Calculated properties

AlSr<sub>2</sub>Ge<sub>3</sub> (Pnma), (210) facet / r2SCAN / work function 3.58 eV
GaPt<sub>3</sub>La<sub>2</sub>Si<sub>4</sub> (Ibam), (021) facet / r2SCAN / work function 3.99 eV
HfNb2C2 (Immm), (103) surface / r2SCAN / work function 3.85 eV
Al<sub>3</sub>Pt<sub>2</sub> (P-3m1), (11-20) facet / r²SCAN+rVV10 / work function 4.94 eV
ZrSn2 (P6222), (22-43) surface / r2SCAN / work function 4.02 eV
PdZrAs (Pmmn), (120) facet / r2SCAN / work function 3.68 eV
Mo7Cr (R-3m), (21-31) surface / r2SCAN / work function 4.12 eV
AlB2-type chromium diboride, (11-23) facet / r2SCAN / work function 4.74 eV [experimental value: CrB2 (P6/mmm): work function = 3.2 eV (298 K)]
HfZr4O (C2/c), (100) surface / r²SCAN+rVV10 / work function 3.64 eV
ZnHf<sub>5</sub>Sb<sub>3</sub> (P6<sub>3</sub>/mcm), (10-10) facet / r2SCAN / work function 4.20 eV
Hf3Zr2Si4 (P41212), (110) surface / r2SCAN / work function 4.34 eV
Al (aluminium), (100) facet / r2SCAN / work function 4.33 eV [experimental value: work function = 4.41 eV (fcc, (100) face)]